{"formula": "Ba2PdF6", "sg": "Cmce, #64", "xc": "r²SCAN", "average on-site force constant of Ba [N/m]": 110, "average on-site force constant of Pd [N/m]": 376, "average on-site force constant of F [N/m]": 91}
{"formula": "tetrahedral LiFeO2", "xc": "r²SCAN+U", "average on-site force constant of Li [N/m]": 70, "average on-site force constant of Fe [N/m]": 346, "average on-site force constant of O [N/m]": 210}
{"formula": "RbTbZnTe3", "sg": "Cmcm, #63", "xc": "r²SCAN+rVV10", "average on-site force constant of Rb [N/m]": 25, "average on-site force constant of Tb [N/m]": 98, "average on-site force constant of Zn [N/m]": 73, "average on-site force constant of Te [N/m]": 86}
{"formula": "Mg30CdZnO32", "sg": "P4/mmm, #123", "xc": "r²SCAN", "average on-site force constant of Mg [N/m]": 187, "average on-site force constant of Cd [N/m]": 246, "average on-site force constant of Zn [N/m]": 172, "average on-site force constant of O [N/m]": 195}